Calculated properties

The reaction HfCpCl3 → Hf(C5H5)Cl2* + Cl* (HfCpCl3 = trichloro(cyclopentadienyl)hafnium) at a full inhibitor layer of acetic acid (bound by AcOH → C2H3O2* + ½ H2; 7.4 per nm²) on W(110) (clean surface) (1.48 nm² cell, gas at 10 Pa) was studied in transition-state theory on optB88-vdW//r²SCAN+rVV10 (remark: not checked against measurements; the inhibitors move aside, over an unknown barrier; with estimated vibrations), where its Arrhenius activation energy of the reaction from the adsorbed state at 250 °C equals 2.65 eV, its log10 of the surface reaction rate constant relative to the adsorbed state, k in s⁻¹, T = 250 °C equals -13.3, its log10(k_−1/s⁻¹) for the reverse step at 250 °C equals 4.3 and its log10(r_fwd / s⁻¹) per site at 250 °C, reverse reaction neglected equals -21.4.
Within transition-state theory on optB88-vdW//r²SCAN+rVV10, the reaction [C4H12NSi]H* + MoCl5 → [C4H12NSi]MoCl4* + HCl at a full inhibitor layer of bis(dimethylamino)dimethylsilane (bound by SiMe2(NMe2)2 + 2 H* → SiC4H13N* + C2H7N; 2.0 per nm²) on amorphous WO3 with 4.1 OH per nm² (a model of tungsten's native oxide) (1.46 nm² cell, gas at 10 Pa) (remark: not checked against measurements; one patch of a glass that a learned potential made; other bonds change too; the reference layer relaxed to a lower form; with estimated vibrations) is found to have an Arrhenius activation energy of the reaction from the adsorbed state at 400 °C of 0.29 eV, a log10 of the surface reaction rate constant relative to the adsorbed state, k in s⁻¹, T = 400 °C of 10.5 and a log10 of the reactive sticking probability at 400 °C of -0.9.
Within transition-state theory on optB88-vdW//r²SCAN+rVV10, the reaction OH* + BuSH → SBu* + H2O (BuSH = butanethiol) on disordered RuO2 adlayer on Ru(0001) with surface OH coverage of 3.8 per nm² (model of native RuOx on Ru) (1.57 nm² cell, gas at 10 Pa) (remark: r2SCAN+rVV10 missed its lab check on sticking probabilities; its electronic state is in doubt; one patch of a glass that a learned potential made) is found to have an Arrhenius activation energy of the reaction from the adsorbed state at 250 °C of 0.88 eV, a log10 of the surface reaction rate constant relative to the adsorbed state, k in s⁻¹, T = 250 °C of 4.4, a log10(k_−1/s⁻¹) for the reverse step at 250 °C of 2.2 and a log10 of the reactive sticking probability at 250 °C of -0.1.
The reaction O-H* + HfCl4 → O-HfCl3* + HCl at a full inhibitor layer of aniline (bound by aniline + OH* → C6H6N* + H2O; 4.5 per nm²), less one molecule per cell, on amorphous Al2O3 surface with an OH density of 7.2 nm⁻² (1.11 nm² cell, gas at 10 Pa) was studied in transition-state theory on rev-vdW-DF2//r²SCAN+rVV10 (remark: not checked against measurements; a higher saddle may lie on the way; from a constrained structure, not a true saddle; one patch of a glass that a learned potential made; the slab has a lower form; with estimated vibrations), where its Arrhenius activation energy of the reaction from the adsorbed state at 250 °C equals 0.95 eV, its log10 of the surface reaction rate constant relative to the adsorbed state, k in s⁻¹, T = 250 °C equals 4.0 and its log10 of the reactive sticking probability at 250 °C equals -3.2.
The reaction OH* + pyrrole → NC4H4* + H2O on amorphous SiO2 surface with an OH density of 4.1 nm⁻² (1.45 nm² cell, gas at 10 Pa) was studied in transition-state theory on ωB97M-V//r²SCAN+rVV10 (remark: r2SCAN+rVV10 missed its lab check on sticking probabilities; an approximate top, which may be no true saddle; one patch of a glass that a learned potential made; the adsorbed and transition states count from slightly different forms of the surface; the slab has a lower form), where its Arrhenius activation energy of the reaction from the adsorbed state at 250 °C equals 1.68 eV and its log10 of the surface reaction rate constant relative to the adsorbed state, k in s⁻¹, T = 250 °C equals -4.5.
Within transition-state theory on HSE06-D3(BJ)//r²SCAN+rVV10, the reaction O-H* + Ru(PhEt)(Et-chd) → O-Ru(PhEt)(Et-chd·H)* (Ru(PhEt)(Et-chd) = (1-ethyl-1,4-cyclohexadiene)(ethylbenzene)ruthenium) on β-Si3N4(0001) slab carrying 6.0 OH and 6.0 NH surface groups per nm² (1.50 nm² cell, gas at 10 Pa) (remark: r2SCAN+rVV10 missed its lab check on sticking probabilities; a lower path may exist; the slab has a lower form) is found to have an Arrhenius activation energy of the reaction from the adsorbed state at 250 °C of 1.12 eV, a log10 of the surface reaction rate constant relative to the adsorbed state, k in s⁻¹, T = 250 °C of 1.3, a log10(k_−1/s⁻¹) for the reverse step at 250 °C of 9.7 and a log10(r_fwd / s⁻¹) per site at 250 °C, reverse reaction neglected of -4.9.
The reaction Hf(OtBu)4 → C16H35HfO4* + H* (by C-H scission; Hf(OtBu)4 = tetrakis(tert-butoxo)hafnium) at a full inhibitor layer of trimethoxy(propyl)silane (bound by Si(nPr)(OMe)3 → SiC6H15O3* + ½ H2; 1.9 per nm²), less one molecule per cell, on Ru(0001) (clean surface) (1.57 nm² cell, gas at 10 Pa) was studied in transition-state theory on optB88-vdW//r²SCAN+rVV10 (remark: not checked against measurements; with estimated vibrations), where its Arrhenius activation energy of the reaction from the adsorbed state at 250 °C equals 0.59 eV, its log10 of the surface reaction rate constant relative to the adsorbed state, k in s⁻¹, T = 250 °C equals 5.6, its log10(k_−1/s⁻¹) for the reverse step at 250 °C equals 5.9 and its log10 of the reactive sticking probability at 250 °C equals -1.5.
Within transition-state theory on rev-vdW-DF2//r²SCAN+rVV10, the reaction O-H* + HfCl4 → O-HfCl3* + HCl at a full inhibitor layer of butylphosphonic acid (bound by BuPO3H2 + OH* → PC4H10O3* + H2O; 3.3 per nm²), less one molecule per cell, on amorphous HfO2 surface with an OH density of 6.7 nm⁻² (1.19 nm² cell, gas at 10 Pa) (remark: not checked against measurements; an unconfirmed saddle; one patch of a glass that a learned potential made; with estimated vibrations) is found to have an Arrhenius activation energy of the reaction from the adsorbed state at 250 °C of 0.28 eV, a log10 of the surface reaction rate constant relative to the adsorbed state, k in s⁻¹, T = 250 °C of 10.5 and a log10 of the reactive sticking probability at 250 °C of 0.0.
Within transition-state theory on optB88-vdW//r²SCAN+rVV10, the reaction HfCl4 → HfCl3* + Cl* at a full inhibitor layer of pyrrole (bound by pyrrole → C4H4N* + ½ H2; 4.0 per nm²), less one molecule per cell, on Cu(111) (clean surface) (1.48 nm² cell, gas at 10 Pa) (remark: not checked against measurements; an unconfirmed saddle; the inhibitors move aside, over an unknown barrier; with estimated vibrations) is found to have an Arrhenius activation energy of the reaction from the adsorbed state at 250 °C of 1.16 eV, a log10 of the surface reaction rate constant relative to the adsorbed state, k in s⁻¹, T = 250 °C of 1.9, a log10(k_−1/s⁻¹) for the reverse step at 250 °C of 5.9 and a log10(r_fwd / s⁻¹) per site at 250 °C, reverse reaction neglected of 1.9.
The reaction O-H* + HfCp2Cl2 → O-Hf(C5H5)2Cl* + HCl (HfCp2Cl2 = dichlorobis(cyclopentadienyl)hafnium) on amorphous TiO2 surface with an OH density of 4.1 nm⁻² (1.46 nm² cell, gas at 10 Pa) was studied in transition-state theory on optB88-vdW//r²SCAN+rVV10 (remark: r2SCAN+rVV10 missed its lab check on sticking probabilities; a lower path may exist; one patch of a glass that a learned potential made; the saddle covers only part of the step), where its Arrhenius activation energy of the reaction from the adsorbed state at 250 °C equals 0.69 eV, its log10 of the surface reaction rate constant relative to the adsorbed state, k in s⁻¹, T = 250 °C equals 6.0, its log10(k_−1/s⁻¹) for the reverse step at 250 °C equals 7.0 and its log10 of the reactive sticking probability at 250 °C equals -0.2.
Within transition-state theory on ωB97M-V//r²SCAN+rVV10, the reaction Si-H* + HfCl4 → Si-Cl* + HfHCl3 on Si(100)-(2×1), with one H on each dimer atom (1.18 nm² cell, gas at 10 Pa) (remark: r2SCAN+rVV10 missed its lab check on sticking probabilities) is found to have an Arrhenius activation energy of the reaction from the adsorbed state at 250 °C of 1.25 eV, a log10 of the surface reaction rate constant relative to the adsorbed state, k in s⁻¹, T = 250 °C of -0.1, a log10(k_−1/s⁻¹) for the reverse step at 250 °C of 9.0 and a log10 of the reactive sticking probability at 250 °C of -11.7.
The reaction OH* + aniline → NHPh* + H2O on wurtzite CoO(0001) with 5.7 bridging OH per nm² (a model of native cobalt oxide) (1.40 nm² cell, gas at 10 Pa) was studied in transition-state theory on r²SCAN+rVV10 (remark: this method missed its lab check on sticking probabilities; includes a rearrangement of the surface), where its Arrhenius activation energy of the reaction from the adsorbed state at 250 °C equals 0.60 eV, its log10 of the prefactor of the reaction from the adsorbed state in s⁻¹ at 250 °C equals 12.7 and its log10 of the surface reaction rate constant relative to the adsorbed state, k in s⁻¹, T = 250 °C equals 7.0.